## bare Ru(0001) slab, C atom (bonded to 3 H and C; one of 4 alike) of intact adsorbed SiH3(NiPr2), coverage 0.99 per nm²
PBEsol ΔSCF on r2SCAN+rVV10 geometries results
remark: not checked against measurements; at best metastable, as a reacted form is lower
C 1s core-electron binding energy shift (ΔCEBE) from C attached to 3 H and another C in an isolated SiH3(NiPr2) molecule, with the adsorbate-free slab's work function added: -1.13 eV

## amorphous SiO2 with a surface OH concentration of 4.1 × 10¹⁴ cm⁻², etch step (*O)3Si(OH) + HCOOH(g) → (*O)2Si(OCHO)(OH) + *OH (HCOOH breaking the Si-O back bond), at the Si that starts bonded to O at 1.59, O at 1.62, O at 1.64 and O at 1.65 Å, whose 1.62 Å bond breaks, 1.45 nm² cell
HSE06-D3(BJ)//r2SCAN+rVV10 with a ωB97M-V cluster correction results
remark: not checked against measurements; one patch of a glass that a learned potential made; one site of one small amorphous model; the surface is metastable, as it has a lower form
E_ads = E(surface + reactant) − E(surface) − E(reactant): -0.90 eV
reaction energy ΔEr (product relative to isolated reactants): 0.43 eV

## gas-phase dissociative ionization e⁻ + SiCl3(NMe2) → SiCl3 + NMe2⁺ + 2 e⁻
B2GP-PLYP-D3(BJ)//ωB97X-D3(BJ) results
remark: not checked against measurements; a ground state's spin is unsure; the ion is taken intact, though it has a lower isomer
thermochemical onset at 0 K: 12.97 eV

## V_O defect in amorphous In-Ga-Zn oxide, In/Ga/Zn = 3/1/1
DD-PBE0 results
remark: a learned potential made the glass; not checked against measurements; only 15 of 32 sites gave a value; in r2SCAN it would probably ionise first at most sites; a larger cell would probably lower r2SCAN's barrier at most sites
site-to-site standard deviation of the minimum single-hop vacancy migration barrier, q = 0: 0.64 eV

## GaAs in #216, Ti replacing Ga at the coherent twin interface with (111) twin plane, a rotation twin, charge +1
r2SCAN (VASP) results
QTAIM charge of Ti in the site adjacent to the fault plane: 1.5 e
minimum Ti–As separation for the site nearest the fault plane: 2.468 Å
Ti off-site displacement (site nearest the fault plane): 0.02 Å
titanium Bader net charge away from the fault (bulk-like site): 1.5 e
smallest titanium–arsenic separation well away from the fault: 2.477 Å
off-center displacement of Ti far from the fault: 0.00 Å

## non-polar orthorhombic (Pbcn) Hf0.5Zr0.5O2 with Nb on 6.25% of the cation sites and N on 3.12% of the anion sites, stress-free, one quasi-random Hf15Zr15Nb2O62N2 cell
HSE06 on r2SCAN+rVV10 geometries results
remark: not checked against measurements
relative energy with respect to the ferroelectric Pca2_1 phase: 7.8 meV per formula unit

## gas-phase oxidative addition Rh(MeCp) + Si2H6 → Rh(MeCp)(SiH3)2
r2SCAN-D4//ωB97X-D3(BJ) results
remark: the same calculation in ωB97M-V missed its lab check on activation energies
TS enthalpy at 298 K vs. separated reactants (triplet path, step 2 of 2): -181.5 kJ mol⁻¹

## a shorted capacitor of wurtzite Al0.75Sc0.25N (0001) between Cr(111) electrodes, 8 cation planes thick, ordered alloy with zigzag chains of the rarer cation, bcc Cr strained to fit the film, abrupt single-domain model, at the interface that the polarization points away from
r2SCAN+rVV10 results
remark: not checked against measurements; the electrode is strained by up to 7.1%; an electrode reconstructed
areal density of N(film)–Cr(electrode) contacts: 13.9 per nm²
min. contact length (film N to electrode Cr): 1.89 Å
mean contact distance between the film's nitrogen and the electrode's chromium atoms: 2.03 Å
areal density of Al(film)–Cr(electrode) contacts: 13.9 per nm²
min. contact length (film Al to electrode Cr): 2.58 Å
mean contact distance between the film's aluminum and the electrode's chromium atoms: 2.87 Å

## isolated neutral O–Fe diatomic system, lowest electronic state found, relative to the separate atoms
scalar-relativistic CCSD(T) results
remark: not checked against measurements
interatomic potential energy U(r) at r = 0.125 Å: 10139.5 eV
interatomic potential energy U(r) at r = 0.15 Å: 7351.2 eV
interatomic potential energy U(r) at r = 0.2 Å: 4179.3 eV
interatomic potential energy U(r) at r = 0.25 Å: 2579.7 eV
interatomic potential energy U(r) at r = 0.3 Å: 1707.4 eV
interatomic potential energy U(r) at r = 0.35 Å: 1190.4 eV

## WC in #187, unsupported 1.26-nm-thick nanosheet with (10-10) faces, made, 10 atomic layers, unlike faces with the top one C-terminated
PBEsol on rescaled r2SCAN geometries results
remark: not checked against measurements
formation energy per atom relative to the parent bulk crystal at 0 K: 0.410 eV atom⁻¹
(E − E_bulk)/A at 0 K (A the nominal surface area): 4.00 J/m2

## gas-phase dissociation CoCl(tmeda)⁺ → Co(tmeda)⁺ + Cl, tmeda: tetramethylethylenediamine
ωB97M-V//ωB97X-D3(BJ) results
remark: not checked against measurements
0 K dissociation energy: 4.00 eV

## surface reaction CHCHO_ads → HCO_ads + CH_ads over Rh(211)
optB88-vdW//rev-vdW-DF2 results
remark: not checked against measurements
reaction energy for separately adsorbed reactants and products: -0.21 eV

## NH3 adsorbed on bare TiN(100), coverage 0.86 per nm², intact
vdW-DF2 results
min. d(N–Ti), adsorbate N to surface Ti: 2.35 Å

## InAs in #216, in tension along [110], other stresses relaxed
RPBE results
remark: not checked against measurements
engineering strain corresponding to the ideal tensile strength: 27.5 %

## the aqueous cleavage of the Ti-O bond of Ti(OH)3-OTi(OH)3 (a cluster model of TiO2) by HO2⁻ (keeping its O-O bond), 3 further explicit waters, etchant at 1 mol/L, a path on which the metal first binds the new group
ωB97M-V/SMD//B3LYP-D4 results
remark: this method missed its lab check; includes the metal's uptake of water; the metal may hold too few waters; forms with a further bridge, which can be much lower, were left out
ΔEel(separated reactants → reactant complex): -130.8 kJ mol⁻¹
electronic energy of the first transition state (Ti-O bond formation) relative to the separated reactants: -111.8 kJ mol⁻¹
ΔE_elec of Int1 (incoming non-aqua ligand coordinated to the metal, bond not yet cleaved) relative to infinitely separated reactants: -119.9 kJ mol⁻¹
relative electronic energy of TS2 (H transfer, separated reactants as zero): -102.3 kJ mol⁻¹
electronic energy of the second intermediate (bond intact, new non-water ligand on the metal) relative to separated reactants: -137.6 kJ mol⁻¹
electronic energy of the third transition state relative to the separated reactants (Ti-O forms and 2 H transfers): -130.2 kJ/mol

## CCHCHCHC_ad → CHCHCHC_ad + Cad step on the Al-terminated γ-TiAl(110) slab
optB88-vdW//rev-vdW-DF2 results
remark: the same calculation in rev-vdW-DF2 missed its lab check
activation energy from the adsorbed reactant: 1.56 eV